harmonic transition-state theory on RPBE//rev-vdW-DF2 predicts that the reaction Mo(C6H6)2* → Mo(cyclo[CCHCHCHCHCH])(C6H6)* + H* on Si-terminated tetragonal MoSi2(112) (remark: the barrier may be too low, as DFT didn't follow the whole path; the barrier may be far too high, as the top wasn't joined to the reactant; no saddle, as the path falls straight to the products) has a log10 of the backward rate constant in s⁻¹ (300 °C, per site at unit coverages) of -9.4 and a log10 of the reaction probability per collision from the gas (300 °C) of -11.1. harmonic transition-state theory on r2SCAN+rVV10//rev-vdW-DF2 predicts that splitting of Al(CH₃)₃F* into co-products Al(CH₃)₂F* and CH₃* on the (321) face of molybdenum (remark: the same calculation in rev-vdW-DF2 missed its lab check on barriers) has a log10 of the backward rate constant in s⁻¹ (300 °C, per site at unit coverages) of 0.1. harmonic transition-state theory on optB88-vdW//rev-vdW-DF2 predicts that the reaction Si3H8* → SiH3SiHSiH3* + H* on Si-terminated MnP-type RhSi(011) (axes b < a < c) precovered with 4.4 PF3 per nm² (cell cross-section 1.58 nm^2) (remark: the same calculation in rev-vdW-DF2 missed its lab check on clean surfaces' barriers; an adsorbed state may be short-lived) has a log10 of the backward rate constant in s⁻¹ (300 °C, per site at unit coverages) of 9.1. harmonic transition-state theory on optB88-vdW//rev-vdW-DF2 predicts that the splitting of surface-bound SiH₂I₂ into adsorbed SiH₂I and one iodine adatom on the silicon-terminated (111) face of CoSi₂ precovered with 5.4 cobalt atoms per square nanometer (cell cross-section 1.12 nm^2) (remark: the same calculation in rev-vdW-DF2 missed its lab check on clean surfaces' barriers; the saddle has no imaginary mode on a rigid slab; the barrier may be too low, as DFT didn't follow the whole path; an earlier saddle may be higher) has a log10 of the backward rate constant in s⁻¹ (300 °C, per site at unit coverages) of 1.3 and a log10 of the reaction probability per collision from the gas (300 °C) of 0.0. harmonic transition-state theory on RPBE//rev-vdW-DF2 gives dissociation of adsorbed SiHCl₃ into adsorbed SiHCl₂ and adsorbed Cl on Ni-terminated δ-Ni₂Si(100), axes ordered b < a < c, at a CH₂CHCH₂ precoverage of 2.9 nm⁻² (cell cross-section 1.05 nm^2) (remark: the barrier may be too high, as the path starts above the reactants' lowest state; the layer rearranges into a higher form than its reference, and a lower one may exist) a log10 of the backward rate constant in s⁻¹ (300 °C, per site at unit coverages) of 5.4 and a log10 of the reaction probability per collision from the gas (300 °C, if the layer doesn't block it) of -15.5. harmonic transition-state theory on optB88-vdW//rev-vdW-DF2 gives the reaction H2* → 2 H* on Ru(0001) precovered with 2.5 (MeCp) per nm² (1.59 nm² cell) (remark: the same calculation in rev-vdW-DF2 missed its lab check on clean surfaces' barriers) a log10 of the backward rate constant in s⁻¹ (300 °C, per site at unit coverages) of 6.5 and a log10 of the reaction probability per collision from the gas (300 °C, if the layer doesn't block it) of -0.1. harmonic transition-state theory on RPBE//rev-vdW-DF2 gives the reaction Rh(CH2CHCH2)(CO)2* + H* → Rh(CO)2* + CH3CHCH2* on Rh(111) (remark: a ligand is bound by another atom than usual; DFT didn't follow the whole path) a log10 of the backward rate constant in s⁻¹ (300 °C, per site at unit coverages) of 4.1. harmonic transition-state theory on r2SCAN+rVV10//rev-vdW-DF2 predicts that SiH₃CH₃* dissociation to SiH₂CH₃* and H* on C₆H₆-precovered (1.7 nm⁻²), Si-terminated C54-TiSi₂(111) (cell cross-section 1.82 nm^2) (remark: the same calculation in rev-vdW-DF2 missed its lab check on clean surfaces' barriers) has a log10 of the backward rate constant in s⁻¹ (300 °C, per site at unit coverages) of 8.9. harmonic transition-state theory on RPBE//rev-vdW-DF2 predicts that the reaction Pt(Cp)* + O* → Pt(cyclo[CCHCHCHCH])* + OH* on Pt(111) (remark: an adsorbate's ring lies on the surface, and has nearly left its metal) has a log10 of the backward rate constant in s⁻¹ (300 °C, per site at unit coverages) of 6.9. harmonic transition-state theory on optB88-vdW//rev-vdW-DF2 predicts that HCN dissociation to CN + H on Ir(111) with 6.8 preadsorbed CN per nm² (cell cross-section 1.03 nm^2) (remark: the same calculation in rev-vdW-DF2 missed its lab check on clean surfaces' barriers; the layer rearranges into a higher form than its reference, and a lower one may exist; the barrier may be too high, as the path starts above the reactants' lowest state; the search may have missed a lower arrangement of the layer) has a log10 of the backward rate constant in s⁻¹ (300 °C, per site at unit coverages) of 8.8. harmonic transition-state theory on rev-vdW-DF2 gives the surface reaction MoBr₃(a) → MoBr₂(a) + Br(a) on the Si termination of Mo₃Si(110) in the presence of 17.7 preadsorbed Si atoms per nm² (cell cross-section 1.35 nm^2) (remark: this method missed its lab check on clean surfaces' barriers; the surface itself rearranges; the search may have missed a lower arrangement of the layer) a log10 of the backward rate constant in s⁻¹ (300 °C, per site at unit coverages) of 8.2. harmonic transition-state theory on rev-vdW-DF2 gives the reaction TaCp(CO)4* → Ta(cyclo[CCHCHCHCH])(CO)4* + H* on N-terminated ε-TaN(10-11) (remark: this method missed its lab check on barriers; an adsorbate's ring lies on the surface, and has nearly left its metal; a lower path, on which other bonds change too, may exist) a log10 of the backward rate constant in s⁻¹ (300 °C, per site at unit coverages) of -4.7. harmonic transition-state theory on RPBE//rev-vdW-DF2 predicts that the reaction Al(iPr-amd)(C2H5)2* → Al(C2H5)2* + iPr-amd* on Al/Cu-terminated θ-CuAl2(101) (iPr-amd: N,N'-diisopropylacetamidinate) has a log10 of the backward rate constant in s⁻¹ (300 °C, per site at unit coverages) of 6.5 and a log10 of the reaction probability per collision from the gas (300 °C) of -18.6. harmonic transition-state theory on r2SCAN+rVV10//rev-vdW-DF2 gives the reaction Hf(N(CH3)2)3(Cp)* → Hf(cyclo[CCHCHCHCH])(N(CH3)2)3* + H* on Si-terminated HfSi(210) (axes b < c < a) (remark: the same calculation in rev-vdW-DF2 missed its lab check on barriers; an adsorbate's ring lies on the surface, and has nearly left its metal) a log10 of the backward rate constant in s⁻¹ (300 °C, per site at unit coverages) of -3.3. harmonic transition-state theory on rev-vdW-DF2 predicts that the reaction SiF2I2* → SiFI2* + F* on Si/Ti-terminated Ti5Si3(0001) (remark: this method missed its lab check on barriers; the program warned about an electronic state; the barrier may be too low, as DFT didn't follow the whole path; it probably has a faster way to split) has a log10 of the backward rate constant in s⁻¹ (300 °C, per site at unit coverages) of -2.8 and a log10 of the reaction probability per collision from the gas (300 °C) of 0.0. harmonic transition-state theory on RPBE//rev-vdW-DF2 predicts that the SiH₃Cl* → SiH₃* + Cl* step on a CoSi(100) slab with Co/Si termination and 1.3 iPr-amd per nm² already adsorbed (1.56 nm² cell, iPr-amd: N,N'-diisopropylacetamidinate) (remark: the barrier may be too high, as the path starts above the reactants' lowest state) has a log10 of the backward rate constant in s⁻¹ (300 °C, per site at unit coverages) of 3.6 and a log10 of the reaction probability per collision from the gas (300 °C, if the layer doesn't block it) of -6.8.